N substituting for O (14-fold site) in Ba3GaO5 [I4/mcm] (1 in 20) was studied in r²SCAN+D3(BJ), where its average DOS within approximately ±0.4 eV of the Fermi level equals 0.924 states/eV per atom.
A neutral Ga vacancy (site 2 of 2) in V12AuGa3 [Pmmm] (32-atom cell) was studied in HSE06, where its average DOS within approximately ±0.4 eV of the Fermi level equals 0.820 states/eV per atom.
Within BEEF-vdW, a neutral missing Ni atom (v$_{Ni}$) (next to 4 Fe and 8 Ni) in FeNi$_{6}$Ge [No. 123] (32-site supercell) is found to have an average DOS within approximately ±0.4 eV of the Fermi level of 0.826 states/eV per atom, a DOS spin polarization near E$_{F}$ of -35.41 %, a total magnetic moment per cell of 20.72 μB and a largest local magnetic moment (spin contribution) of 2.944 μB.
A neutral Y vacancy in YPt6B2 [P6/mmm] (54-atom cell) was studied in optB88-vdW, where its average DOS within approximately ±0.4 eV of the Fermi level equals 0.313 states/eV per atom.
Within SG4, a Bi dopant on a Ti site (Bi$_{Ti}$) in TiMoSi$_{3}$C$_{5}$ [No. 156] (1 out of 4) is found to have an average DOS within approximately ±0.4 eV of the Fermi level of 0.303 states/eV per atom.
A neutral Mo vacancy in Ta3Mo2 [R-3m] (35-atom cell) was studied in r²SCAN-L, where its average DOS within approximately ±0.4 eV of the Fermi level equals 0.778 states/eV per atom.
A neutral interstitial H atom (H$_{i}$) in Ba$_{2}$FeBiO$_{6}$ [No. 139] (30-site supercell) was studied in r²SCAN+rVV10 (remark: not the ground state), where its average DOS within approximately ±0.4 eV of the Fermi level equals 0.134 states/eV per atom, its DOS spin polarization near E$_{F}$ equals 48.35 %, its total magnetic moment per cell equals 10.21 μB and its largest local magnetic moment (spin contribution) equals 3.230 μB.
Ca$_{2}$Pd$_{3}$Ag [No. 166] was studied in PBEsol, where its average DOS within approximately ±0.4 eV of the Fermi level equals 0.424 states/eV per atom.
Within r²SCAN+D3(BJ), PtSeTe [No. 164] is found to have an average DOS within approximately ±0.4 eV of the Fermi level of 0.330 states/eV per atom.
Within PBEsol, Y$_{7}$Au$_{2}$Te$_{2}$ [No. 44] is found to have an average DOS within approximately ±0.4 eV of the Fermi level of 0.962 states/eV per atom.
Within PBEsol, a neutral O self-interstitial (O$_{i}$) in Li$_{3}$BaNb$_{4}$O$_{12}$ [No. 204] (40-site supercell) is found to have an average DOS within approximately ±0.4 eV of the Fermi level of 0.001 states/eV per atom.
Within TPSS, Y2AgAl8 [Cmmm] is found to have an average DOS within approximately ±0.4 eV of the Fermi level of 0.358 states/eV per atom.
An In dopant on an Ag site (In$_{Ag}$) in AuAg$_{2}$Sn [No. 123] (1 out of 16) was studied in HSE12, where its average DOS within approximately ±0.4 eV of the Fermi level equals 0.245 states/eV per atom.
Within PBEsol, Mn$_{3}$Al$_{2}$B$_{2}$ [No. 65] is found to have an average DOS within approximately ±0.4 eV of the Fermi level of 0.659 states/eV per atom, a DOS spin polarization near E$_{F}$ of -28.51 % and a largest local magnetic moment (spin contribution) of 1.658 μB.
Within HISS, Sr$_{2}$Ca$_{6}$IrPd [No. 225] is found to have an average DOS within approximately ±0.4 eV of the Fermi level of 0.595 states/eV per atom.
D019 MoCo3 [P63/mmc] was studied in r2SCAN, where its average DOS within approximately ±0.4 eV of the Fermi level equals 0.712 states/eV per atom, its DOS spin polarization near E$_{F}$ equals 7.00 % and its largest local magnetic moment (spin contribution) equals 0.646 μB.
Neutral Cu on the Al site (Cu$_{Al}$) (site 1 of 3) in PtCuAl$_{6}$ [No. 123] (32-site supercell) was studied in r2SCAN, where its average DOS within approximately ±0.4 eV of the Fermi level equals 0.353 states/eV per atom.
Na substituting for Si in Mn3Si [Fm-3m] (1 in 8) was studied in PBEsol (remark: doubtful), where its average DOS within approximately ±0.4 eV of the Fermi level equals 0.957 states/eV per atom, its DOS spin polarization near E$_{F}$ equals 70.22 %, its total magnetic moment per cell equals 5.272 μB and its largest local magnetic moment (spin contribution) equals 2.336 μB.
Within HSE06, a neutral missing Ag atom (v$_{Ag}$) in AgCuO$_{2}$ [No. 194] (32-site supercell) is found to have an average DOS within approximately ±0.4 eV of the Fermi level of 0.106 states/eV per atom, a DOS spin polarization near E$_{F}$ of 82.73 %, a total magnetic moment per cell of 15 μB and a largest local magnetic moment (spin contribution) of 1.059 μB.
Within PBEsol, a Zr dopant on a Nb site (Zr$_{Nb}$) in ordered Ta$_{0.5}$Nb$_{0.5}$W [No. 123] (1 out of 8) is found to have an average DOS within approximately ±0.4 eV of the Fermi level of 0.762 states/eV per atom.
Within HSE06, a neutral missing Al atom (v$_{Al}$) in Fe$_{5}$Al$_{2}$ [No. 166] (28-site supercell) is found to have an average DOS within approximately ±0.4 eV of the Fermi level of 0.335 states/eV per atom, a DOS spin polarization near E$_{F}$ of -20.02 %, a total magnetic moment per cell of 53.65 μB and a largest local magnetic moment (spin contribution) of 3.159 μB.
Within PBEsol, a neutral missing Cu atom (v$_{Cu}$) in copper thiophosphate [No. 215] (32-site supercell) is found to have an average DOS within approximately ±0.4 eV of the Fermi level of 0.362 states/eV per atom.
Within HSE06, a neutral missing Te atom (v$_{Te}$) (site 2 of 2) in Y$_{8}$Si$_{3}$PTe$_{4}$ [No. 166] (32-site supercell) is found to have an average DOS within approximately ±0.4 eV of the Fermi level of 0.241 states/eV per atom.
Within mBEEF, an Ag dopant on a Nb site (Ag$_{Nb}$) in Nb$_{4}$N$_{5}$ [No. 87] (1 out of 16) is found to have an average DOS within approximately ±0.4 eV of the Fermi level of 0.175 states/eV per atom.
Within PBEsol, Ca4IrRh2PtSi4 [Pm] is found to have an average DOS within approximately ±0.4 eV of the Fermi level of 0.489 states/eV per atom and a mixing enthalpy with respect to P21/m Ca$_{2}$PtRhSi$_{2}$ and P21/m Ca$_{2}$IrRhSi$_{2}$ of -1.917 meV per atom.
Within HSE06, NaZr$_{2}$AsTe$_{2}$ [No. 166] is found to have an average DOS within approximately ±0.4 eV of the Fermi level of 0.252 states/eV per atom.
Within HSE06, AuCu$_{3}$Al$_{2}$ [No. 141] is found to have an average DOS within approximately ±0.4 eV of the Fermi level of 0.188 states/eV per atom.
Within LDA, HfAgAu3 [Amm2] is found to have an average DOS within approximately ±0.4 eV of the Fermi level of 0.426 states/eV per atom and a mixing enthalpy with respect to I4/mmm HfAu$_{4}$ and I4/mmm HfAg$_{4}$ of -23.35 meV per atom.
Within PBEsol, neutral B on the Ni site (B$_{Ni}$) in Ni$_{6}$BSn$_{2}$ [No. 225] (36-site supercell) is found to have an average DOS within approximately ±0.4 eV of the Fermi level of 0.571 states/eV per atom.
Ti4MnRh3 [P4/mmm] was studied in MS0, where its average DOS within approximately ±0.4 eV of the Fermi level equals 0.741 states/eV per atom.
Within PBEsol, a Ga dopant on an Al site (Ga$_{Al}$) (site 1 of 3) in Ca$_{2}$IrPt$_{3}$Al$_{4}$ [No. 21] (1 out of 12) is found to have an average DOS within approximately ±0.4 eV of the Fermi level of 0.418 states/eV per atom.
Within PBEsol, an As dopant on a P site (As$_{P}$) in Ba$_{2}$ScP$_{2}$ [No. 15] (1 out of 12) is found to have an average DOS within approximately ±0.4 eV of the Fermi level of 0.590 states/eV per atom.